Simulation summary

formula; space group; system; theory; result
V-Rh compound VRh; P2/m, monoclinic; -; GGA-PBEsol; lowest optical phonon at the zone centre (negative if imaginary) 115.2 cm⁻¹
tantalum aluminum nitride TaAlN; P4/nmm, tetragonal; -; DFT-LDA; volume 13 Å³ per atom
AgH3IN; P21/m, monoclinic; -; GGA-PBEsol; "mean electronic relative permittivity 4.336; long-wavelength refractive index (mean over directions) 2.082"
calcium palladium copper phosphide CaPdCuP2; I-4m2, tetragonal; -; GGA-PBEsol; "elastic constant C33 206.9 GPa; elastic constant C44 70.14 GPa; Drude plasma energy (mean over directions) 4.523 eV; Drude plasma energy (in the basal plane) 4.451 eV; Drude plasma energy (along c) 4.664 eV; resistivity times mean free path, ρλ (mean over directions) 18.36 10⁻¹⁶ Ω m²"
CdHgZn2S4; I-42m; -; GGA-PBEsol; elastic Debye temperature 250.8 K
Ag-Al compound Ag2Al; Cmmm, orthorhombic; -; GGA-PBEsol; density of states within about 0.2 eV of the Fermi level 0.257 states/eV per atom
ordered Mg3Ta0.5Nb0.5N3; Amm2, orthorhombic; -; r2SCAN meta-GGA; volume 13 Å³ per atom
rhodium palladium platinum oxide Rh3Pd2PtO6; C2/m, monoclinic; -; GGA-PBEsol; "longitudinal speed of sound in a polycrystal 5.511 km/s; transverse speed of sound in a polycrystal 2.484 km/s; elastic Debye temperature 366.8 K"
Hf2N2Se; P63/mmc; -; HSE06 hybrid DFT; formation energy -1.8 eV per atom
Ca2H2Te; I4/mmm, tetragonal; -; r2SCAN meta-GGA; formation energy -1.2 eV per atom
ordered Hg0.5Zn0.5Se0.75Te0.25; Cm, monoclinic; on the lattice of Cd2Zn2Se3Te; r2SCAN meta-GGA; "mean distance to the nearest neighbour 2.519 Å; mean distance from the Hg site to its 4 nearest neighbours 2.672 Å"
Br2H4O2Zn; C2/m, monoclinic; -; r2SCAN meta-GGA; calculated smallest direct gap 3.999 eV